First-principles data

We ran LAK ΔSCF on r2SCAN geometries on a Ga atom (with a share of the trapped electrons; neighbours O at 1.91, 1.91 and 1.92 Å; nearest metal Ga at 2.53 Å; 1.49 Å from the defect) at an O vacancy with one H 3.0 Å away (charge -1; as H on metal; the missing O was bonded to 3 Ga; the metals nearest to the vacant site are Ga at 1.5 Å, Ga at 1.8 Å, Ga at 2.3 Å, Ga at 3.2 Å and Ga at 3.5 Å) in amorphous Ga$_{2}$O$_{3}$ (remark: not checked against measurements; a learned potential made the glass; metals trap two of the electrons; without the cell's charged background, about 0.2 eV higher per unit of positive charge) and found that its Ga 2p core-level binding energy shift relative to the Ga average in the defect-free film is -0.32 eV.